crystal	space group	system	functional	remark	result	experimental value
CrB-type TaB	-	+1.6% biaxial strain in the (001) plane, other dimensions held	hybrid DFT (HSE06)	-	theoretical VBM–CBM gap 0.00 eV	unstrained TaB (Cmcm): band gap 0 eV (a metal, no gap)
SnAg5	R32	-	DFT (LDA)	without LO-TO splitting	highest Γ-point phonon frequency 172 cm^-1	-